compound, space group, functional, remark, E_f [eV per atom], measured
MgHg2S2Se, #156, GGA-PBE, -, -0.54, -
rocksalt mercury telluride, #225, PBE+D3(BJ), doubtful: it includes the strain energy of another functional's geometry, -0.07, HgTe (F-43m): formation enthalpy = -7.6 kcal/mol (298 K)
LiInF4, #166, PET-MAD-S 1.6+D3(BJ) (machine-learned potential), -, -2.88, -
Cd3MgSe2Te2, P3m1, SevenNet-l3i5+D3(BJ) (machine-learned potential), -, -0.56, -
SiSn, Pmm2, PET-OMAD-S (machine-learned potential), -, 0.13, -
GaAl5N6, #38, PET-MAD-S 1.6 (machine-learned potential), -, -1.35, -
PbTiCSn, #25, r2SCAN+rVV10, doubtful: it includes the strain energy of another functional's geometry, 0.34, -
Y2Cr5Ga9, I4/mmm, GGA-PBE, -, -0.17, -
NiTaNbMo3, #35, DFT-LDA, -, -0.02, -
Re2SSe3, Cm, rev-vdW-DF2, -, -0.35, -
AuCu3Sn4, #187, GGA-PBEsol, -, -0.11, -
HfSn3O8, #111, r2SCAN meta-GGA, -, -2.21, -
ordered SnS0.5Se1.5, #12, SevenNet-0+D3(BJ) (machine-learned potential), -, -0.45, -
HfNb2CN2, P3m1, MACE-MPA-0 (machine-learned potential), -, -1.09, -
Cu2InScO4, #149, GGA-PBE, -, -1.73, -
Ir5B4, #194, GGA-PBE, doubtful: it includes the strain energy of another functional's geometry, -0.16, -